According to rev-vdW-DF2, SiH₃Cl at Si-terminated MoSi₂(112) (tetragonal polymorph) precovered by 4.0 PF₃ per nm² (surface cell area 1.24 nm²) (remark: an adsorbed state may be short-lived; the layer has a lower arrangement that the search missed; the search may have missed a lower arrangement of the layer) has a Si–H bond distance in the adsorbate of 1.49 Å and a Si–Cl bond distance in the adsorbate of 2.08 Å.